We ran r2SCAN molecular dynamics on the recoil ejection of Si(OH) from the surface of reconstructed a-SiO2 surface with OH (single trajectory, recoil energy 25.65 eV, whole Si(OH) group kicked along the outward surface normal, 3 Si–O bonds to the surface, group's Si atom 1.69 Å below the topmost atom, 1.45 nm² cell, 0 K) (remark: a learned potential made the glass) and found that its gain in potential energy (at 55.2 fs) is 16.11 eV, its gain in potential energy (at 66.03 fs) is 17.97 eV and its gain in potential energy (at 80.16 fs) is 18.97 eV.

We ran r2SCAN molecular dynamics on one impact of a neutral 50 eV Xe atom on bare monoclinic HfO2(-111) (incident along the normal, on a line that passes 0.80 Å from O 1.2 Å below the top and 1.59 Å from Hf 1.2 Å below the top, slab at 0 K, depths below the host's highest atom, negative above it) (remark: one trajectory, not a mean) and found that its gain in potential energy (at 1.3 fs) is -0.05 eV, its gain in potential energy (at 8.9 fs) is -0.08 eV, its gain in potential energy (at 16.5 fs) is 0.04 eV, its gain in potential energy (at 24.1 fs) is 1.07 eV, its gain in potential energy (at 31.8 fs) is 5.50 eV and its gain in potential energy (at 40.4 fs) is 15.29 eV.

We ran r2SCAN molecular dynamics on the recoil ejection of SiO from the surface of oxygen-modified β-Si3N4(10-10) (formerly bare, 2 N substituted by 3 O, 6.0 per nm²) (SiO kicked as a unit along the outward surface normal, shared ligands included, bound by 3 Si-O and 1 O-Si bonds, Si 2.42 Å below the topmost atom, 1.32 nm² supercell, T = 0 K, one 29.02 eV recoil trajectory) and found that its gain in potential energy (at 47.76 fs) is 17.90 eV, its gain in potential energy (at 63.71 fs) is 21.67 eV, its gain in potential energy (at 87.63 fs) is 23.08 eV and its gain in potential energy (at 124.79 fs) is 22.12 eV.

We ran r2SCAN molecular dynamics on the recoil ejection of H from the surface of Si(111), with one H on each top Si atom, then modified (added HCl: 3.5 per nm²) (kick along the outward normal to the H atom, which has 1 H-Si bond to the surface and lies 0.20 Å below the highest atom, 1.15 nm² cell at 0 K, one trajectory after a recoil of 4.468 eV) and found that its gain in potential energy (at 1.88 fs) is 0.64 eV, its gain in potential energy (at 4.04 fs) is 1.88 eV, its gain in potential energy (at 6.77 fs) is 2.93 eV, its gain in potential energy (at 10.32 fs) is 3.44 eV and its gain in potential energy (at 16.21 fs) is 3.77 eV.